Simulation summary

At the PET-OMat-S (machine-learned potential) level, tetragonal LaCoSn6 (P4/mmm, No. 123) (at 0.5 GPa) shows an atomic volume of 27 Å^3/atom.
At the DFT (PBEsol) level, Hg2Zn2SeTe3 (P-4m2) shows a bulk elastic modulus of 48 GPa.
According to DFT (PBEsol), Fe2PdPtTe8 (C2/m) has a unit-cell parameter a of 10.59 Å, a b-axis lattice constant of 7.684 Å, a lattice constant c of 8.517 Å, a mass density of 8.650 g cm⁻³, an average nearest-neighbor distance of 2.556 Å and a β (conventional cell) of 127.4 °.
According to DD-RSH-CAM, triclinic C4H12F4O2Se2Pb2 (P-1, No. 2) (at 4.5 GPa) has a calculated lowest direct band-gap energy E_dir of 6.753 eV.
According to DFT (r2SCAN), rhombohedral Pb2Mg3S4Se (R3m, No. 160) has a mass density of 4.180 g cm⁻³, an average nearest-neighbor distance of 2.573 Å, a unit-cell parameter a of 4.123 Å, a lattice constant c of 56.23 Å and a Mg-site bond length averaged over the 4 nearest neighbours of 2.493 Å.
At the DFT (r2SCAN) level, In4Sn4BiSb3 (Cm) shows a mean density of states in a window of roughly ±0.4 eV centred on EF of 0.384 states/eV per atom and an energy relative to the P3m1 ordering of 0.065 meV/atom.
At the DFT (r2SCAN) level, tetragonal CuPS3 (P42/mnm, No. 136) (at 4 GPa) shows a directionally averaged hole effective mass (harmonic mean) of 1.348 m_e.
According to GW (G₀W₀@PBEsol), rhombohedral B2PAs (R3m, No. 160) (biaxial ε∥ = -1.2%, (10-10) plane) has a calculated lowest direct band-gap energy E_dir of 3.584 eV.
At the DFT (PBEsol) level, PbHg5Se6 (C2/m) (remark: without LO-TO splitting) shows an ω_max(Γ) of 145 1/cm.
At the rev-vdW-DF2 level, TiPt4S3Se7 (P3m1) shows an E_form of -0.5 eV per atom.
At the PET-OMat-S (machine-learned potential) level, tetragonal HfTiCu (P4/nmm, No. 129) shows an atomic volume of 17 Å^3/atom.
According to MACE-MPA-0+D3(BJ) (machine-learned potential), BaAl2GeO6 (R-3) has an E_form of -2.8 eV per atom.
According to DFT (r2SCAN), rhombohedral Ga2NAs (R3m, No. 160) ((0001) in-plane biaxial strain of +1.6%, no out-of-plane cell relaxation) has a mean density of states in a window of roughly ±0.2 eV centred on EF of 0.111 states/eV per atom, a ΔE vs. the undeformed cell of 5.905 meV/atom and a mean in-plane stress σ∥ (positive = tensile) of 3.423 GPa.
At the MS-PBEl level, tetragonal AlW4Mo5 (P4/mmm, No. 123) shows an optical reflectance for 589 nm light of 63.41 %, a refractive index at 589 nm of 3.582, an extinction coefficient κ (λ = 589 nm) of 4.263, a refractive index at 193 nm of 1.183 and an extinction coefficient κ (λ = 193 nm) of 3.196.
At the hybrid DFT (HSE06) level, Rb2Li2ZrTe4 (C222) shows an atomic volume of 37 Å^3/atom.
At the TASK level, orthorhombic S (Cmcm, No. 63) (at 1.5 GPa) shows a directionally averaged hole effective mass (harmonic mean) of 1.216 m_e.
According to hybrid DFT (HSE06), Ba2SiTeSe3 (P21/m) has a mass density of 4.888 g cm⁻³, an average nearest-neighbor distance of 2.593 Å, a unit-cell parameter a of 7.145 Å, a b-axis lattice constant of 7.143 Å, a lattice constant c of 9.329 Å and a β (conventional cell) of 107.8 °.
According to DFT (r2SCAN), tetragonal BaLuTe2Cl (P4/mmm, No. 123) has a bulk elastic modulus of 43 GPa.
At the DFT (r2SCAN) level, orthorhombic GeSiC (Ima2, No. 46) (at 3 GPa) shows a unit-cell parameter a of 2.581 Å, a b-axis lattice constant of 5.233 Å, a lattice constant c of 11.79 Å, a mass density of 4.703 g cm⁻³, an average nearest-neighbor distance of 1.859 Å and a min. Si–1NN distance of 1.911 Å.
According to DFT (r2SCAN), tetragonal Y3O4At (P4/mmm, No. 123) (constrained to the La3O4At lattice) has a median energy of optical transitions of 7.106 eV.
At the DFT-LDA level, TaSnSi4CGe5 (R3) shows a mean density of states in a window of roughly ±0.4 eV centred on EF of 0.429 states/eV per atom.
At the rVV10 level, monoclinic Mn2GeCl6 (C2/m, No. 12) (↑↑ spin arrangement) shows a total magnetic moment per atom of 1.1 Bohr magnetons per atom.
According to MACE-MPA-0 (machine-learned potential), trigonal Ba2NiLi3Si2 (P3m1, No. 156) has a polycrystalline shear modulus in the Voigt-Reuss-Hill approximation of 17.49 GPa, a Young's modulus (Voigt–Reuss–Hill average) of 45.63 GPa, an elastic stiffness coefficient c11 of 84.16 GPa, an elastic stiffness coefficient c12 of 26.06 GPa, an elastic stiffness coefficient c13 of 17.21 GPa and an elastic stiffness coefficient c33 of 65.45 GPa.
At the GFN1-xTB (tight binding) level, SnGe4Si7 (Cm) shows a frequency of the lowest Γ-point optical mode (negative values denote imaginary frequencies) of 39.86 1/cm.
At the PET-OMat-S (machine-learned potential) level, MnNiCu5 (Cm) (remark: not the ground state) shows a frequency of the lowest Γ-point optical mode (negative values denote imaginary frequencies) of 109.4 1/cm.
At the SG4 level, cubic Ta6AgAu (Pm-3, No. 200) shows an E_form of 0.1 eV per atom.
At the MACE-MPA-0 (machine-learned potential) level, CoNi7 (Fm-3m) (-1% biaxial strain in the (001) plane) shows a ΔE vs. the undeformed cell of 1.948 meV/atom and a mean in-plane stress σ∥ (positive = tensile) of -2.931 GPa.
At the DFT (PBEsol) level, monoclinic FePO4 (C2, No. 5) shows a total magnetic moment per atom of 0.0 Bohr magnetons per atom.
According to DFT (PBEsol), CaIn2SiO6 (Cc) (-3.6% biaxial strain in the (001) plane) (remark: doubtful) has a directionally averaged hole effective mass (harmonic mean) of 1.729 m_e.
At the hybrid DFT (HSE06) level, monoclinic AuOF (C2/m, No. 12) shows a calculated VBM–CBM gap of 0.0 eV.
At the r2SCAN+rVV10 level, triclinic SnC2N2Te2 (P-1, No. 2) shows an E_form of 0.4 eV per atom.
According to DFT (PBEsol), trigonal Ti3Al2Cu (P-3m1, No. 164) has an E_form of -0.2 eV per atom.